Simulation summary

We ran the study of a defect (r²SCAN, against HSE06's band edges) on an interstitial Co atom (Co_i) in NiSi64 (space group R-3m) and found that its formation energy of the defect with the Fermi level at mid-gap, under growth conditions that favour it is 2.58 eV and its midgap interstitial formation energy E_form relative to the elemental phase is 1.10 eV.

We ran r²SCAN on Hf2Ta2CN3 (space group C2/m) (spin-restricted) and found that its formation energy from the elements is -1.37 eV per atom.